Simulation summary

| Compound | Space group | Case | Functional | Remark | Result |
|---|---|---|---|---|---|
| Pt(111), with a quarter layer of O in fcc hollows (2×2) | - | C atom (in C5H4N; bonded to H and 2 C; 3.7 Å above the adsorbate-free surface's top heavy atom) of reacted pyridine (split into C5H4N (on O and Pt) and H (on Pt)), coverage 0.94 per nm² | r2SCAN on r2SCAN+rVV10 geometries | other products may be lower | net Bader charge of the carbon atom in the ground state -0.04 e; C Bader charge (core-hole state, incl. hole charge) -1.27 e; Bader electrons gained by the adsorbate upon core-hole creation (overestimates the charge transfer) 0.68 |
| bare Al(111) | - | O atom (in O3Ru; bonded to Ru, and to 2 Al of the surface; one of 2 alike) of reacted RuO4 (split into O3Ru (on Al) and O (on Al)), coverage 0.91 per nm² | r2SCAN ΔSCF on r2SCAN+rVV10 geometries | its lab check passed, but had no case like this; other products may be lower | O 1s binding energy (referenced to the Fermi level, calibrated to one measured line) 530.74 eV |
| the aqueous cleavage of the Si-O bond of Si(OH)3-OPO(OH)2 (a cluster model of phosphosilicate glass) by OH⁻ with N(CH3)4⁺ | - | 3 further explicit waters, etchant at 1 mol/L, its parts already together, an alternative to the lowest path found, associative path | PBE0-D3(BJ)/SMD//B3LYP-D4 | this method missed its lab check | Gibbs energy of activation at 25 °C taken as the largest increase from the reactants or any preceding minimum 56.1 kJ mol⁻¹ |
| wurtzite GaN | - | N–N complex (Nᵢ–Nᵢ), charge +1, C1 symmetry, local vibrational mode: the highest of 7, shared by the defect's N and N | HSE06 at r2SCAN's lattice | - | harm. freq. 1317 cm-1 |
| gas-phase proton-transfer reaction SiCl₃CH₃ + HCl → SiCl₄ + CH₄ | - | - | transition-state theory with Eckart tunneling on PW6B95-D3(BJ)//ωB97X-D3(BJ) | the same calculation in ωB97M-V missed its lab check on rates | log₁₀ of the second-order rate constant (cm³ molecule⁻¹ s⁻¹) in the infinite-pressure limit at 100 °C -42.7; log₁₀ of the second-order rate constant (cm³ molecule⁻¹ s⁻¹) in the infinite-pressure limit at 200 °C -36.5; log₁₀ of the second-order rate constant (cm³ molecule⁻¹ s⁻¹) in the infinite-pressure limit at 300 °C -32.5; log₁₀ of the second-order rate constant (cm³ molecule⁻¹ s⁻¹) in the infinite-pressure limit at 400 °C -29.6 |
| AlN | P6₃mc | brittle cleavage along a (101̄0) sheet of S solutes occupying N lattice sites, wurtzite structure, 1.62 S per nm² or 1 per 4 primitive cells of the plane, neutral cell, cut between atomic planes 1.79 Å apart, with Al and N outermost on both sides, with S on the relaxed surface after cleaving | DFT-r2SCAN | - | partial charge on sulfur from Bader analysis -1.61 e; minimum S-Al distance 2.251 Å; S height above the topmost host atom 0.37 Å; atomic magnetic moment of sulfur 0.02 Bohr magnetons |
| reaction MoCp2Cl2* → Mo(cyclo[CCHCHCHCH])CpCl2* + H* on Mo(110) precovered with 1.7 (Cp) per nm² | - | 1.75 nm² cell | r2SCAN+rVV10//rev-vdW-DF2 | the same calculation in rev-vdW-DF2 missed its lab check on clean surfaces' barriers; an adsorbed state may be short-lived; the barrier may be too low, as DFT didn't follow the whole path | energy barrier for the surface reaction from the adsorbed initial state 0.45 eV |
| Ru | P6₃/mmc | Ti_Ru-B_i pair, 96-site supercell, 4.51 Å apart, sharing 1 host neighbour, B beside 6 Ru | PBEsol on rescaled r2SCAN geometries | not checked against measurements | binding energy (positive for attraction) 0.069 eV |
| excess bromine atom in a-Ta₂N | - | in one cell, at the highest saddle of the easiest endless path, with nearby atoms Ta 2.47, Ta 2.51, Ta 2.52, Ta 2.56, Ta 2.58, Ta 2.76 Å away, without zero-point energy | PBEsol on rescaled r2SCAN geometries | not checked against measurements; for H in metallic glasses such barriers are mostly above the measured ones; a learned potential made the glass | activation energy for permeation per atom relative to Br₂ gas 4.03 eV |
| amorphous La2O3 | - | reaction La-O + H2 → La-H + H-O of one molecule with one La-O bond, at one 2.41 Å bond picked as typical, with the attacked La bonded to 7 O, and the leaving O to 3 La at angles of 104° and 122° to the bond | r2SCAN on r2SCAN+rVV10 geometries | barely checked against measurements; a learned potential made the glass; other bonds change too; probably about 0.2 eV too low, to judge by coupled cluster on molecules; the search is unsure in glasses with a metal; the attacked bond doesn't fully break; includes a lasting rearrangement of the glass; the product is barely a minimum | barrier height ΔE‡ relative to the infinitely separated molecule and glass 1.07 eV |
| added Ir atom in a-Y₂O₃ | - | charge -1, Fermi level at mid-gap, mean over cells' lowest sites | DFT-r2SCAN | not checked against measurements; a learned potential made the glass | solution energy with respect to elemental bulk Ir 3.05 eV; solution energy (atomic Ir reference) -4.06 eV |
| In-doped wurtzite GaN with In on 16.7% of cation sites | - | (0001) film at -3% biaxial strain, one quasi-random Ga40In8N48 cell, uniform polarization reversal through the layered hexagonal structure | r2SCAN+rVV10 | - | mean distance moved by the anions relative to the cations 1.406 Å; Z* of an anion averaged over its travel -2.88 e |